DFT results

ZrWTe₈ in No. 89 / revPBE / density of states within about 0.2 eV of the Fermi energy: 0.273 states/eV per atom
Co₄HfZrSi₄ in No. 12, +0.75% (100) biaxial strain / DFT-PBE / distance from Zr to its farthest first-shell neighbor: 3.052 Å / lattice strain perpendicular to the (100) planes: -0.575 %
CaZrAs₂ in No. 166 / BLYP / density of states within about 0.2 eV of the Fermi energy: 0.146 states/eV per atom
MnRh in Pm-3m / DFT (LDA) / cell parameter a: 2.954 Å / crystal density: 10.17 g/cc / average nearest-neighbour interatomic distance: 2.558 Å [measured: a = 3.051 Å (CsCl type (B2), X-ray diffraction)]